Simulation summary

Compound; Symmetry; System; Theory; Remark; Result
SnHfS4; #11; -; TASK; -; hole mass (harmonic mean over directions) 1.101 m_e
RuUB4(010) surface; #65; slab thickness = 4.7 Å; HSE; -; density of states within about 0.2 eV of the Fermi level 0.355 states/eV per atom
SrAuBiSe3; P21/m; (010) surface, 12.2 Å film; HSE; -; computed smallest direct gap 1.837 eV
ReWS4; #59; sheet, layer count 1; vdW-DF-cx; -; density of states within about 0.2 eV of the Fermi level 0.518 states/eV per atom
Hf2Pd3Ag; P4mm; neutral C interstitial, 24-atom cell, from the pure elements; DFT-LDA; doubtful: it includes the strain energy of another functional's geometry; formation energy 0.90 eV
RhAuO2(10-10) surface; #194; slab thickness = 13.3 Å; MACE-MPA-0 (machine-learned potential); -; surface energy 0.79 J/m²
Ti8C2N3; #12; -; GGA-PBEsol; -; density of states within about 0.4 eV of the Fermi level 0.503 states/eV per atom
LiInI4O12; -; sheet; DFT-LDA; -; "computed widest gap near the Fermi level 3.241 eV; computed gap between filled and empty levels 3.241 eV"
CuPtPd5Co4Fe; #6; -; HSE; doubtful: the cell isn't fully relaxed; formation energy -0.40 eV per atom
ordered Sn0.5Ge0.5Se; #14; sheet, 2-layer slab; r2SCAN+rVV10; -; mean electron effective mass 0.26 electron masses
In2Ni3; #194; -; vdW-DF3-opt1; -; density of states within about 0.4 eV of the Fermi level 0.603 states/eV per atom
Y2Pt6P; R-3m; (0001) surface, 17.0 Å film; r²SCAN; -; surface energy 1.05 J/m²
SnHgCu2S2Se2; #5; Cl_S defect, 1-in-8 replacement; PET-OMat-S+D3(BJ) (machine-learned potential); -; substitution energy -0.05 eV
SrSiO3; Pm-3m; Sn substituting for Si, 1 in 8; r²SCAN; -; "lattice constant a 3.711 Å; mean distance from the doped site to its 6 nearest neighbours 2.000 Å; change in volume per atom 4.437 %"
ordered Na0.75Li0.25CaTlSn; #215; -; r2SCAN+D3(BJ)-ATM; doubtful: the k-mesh, or the interpolation on it, may be too coarse; energy of mixing from NaCaTlSn and LiCaTlSn in the F-43m structure -2.697 meV/atom
La8AgGa2; C2/m; (010) surface, 7.7 Å film; vdW-DF2; -; computed band gap 0.00 eV